When Fe on Si's site in 3C-SiC [F-43m] (neutral) is calculated with r²SCAN + T-matrix and Boltzmann transport (remark: this method missed its lab check; may not be converged in the phonon mesh), the lattice thermal conductivity at room temperature for a defect concentration of 1 × 10¹⁷ cm⁻³ is 504 W/m·K, the κ_lat(300 K) at a defect concentration of 1×10¹⁸ cm⁻³ is 496 W/m·K, the lattice thermal conductivity κl (300 K, 1e19 defects/cm³) is 441 W/m·K, the kph (300 K, defect conc. 1e20 cm⁻³) is 290 W/m·K and the kL (300 K, defect conc. 1e21 cm⁻³) is 143 W/m·K.